First-principles data

copper mercury uranium iodide CuHgUI6 [#5]; r2SCAN+rVV10; maximum spin moment within an atomic sphere 2.52 Bohr magnetons
scandium titanium nitride ScTiN2 [#166]; r²SCAN; Sc 3d electron count per atom (filled states) 1.5; Sc 3d-band center vs. EF (occupied states) -4.20 eV; Ti 3d electron count per atom (filled states) 2.3; Ti 3d-band center vs. EF (occupied states) -4.03 eV; N 2p electron count per atom (filled states) 4.2; N 2p-band center vs. EF (occupied states) -4.74 eV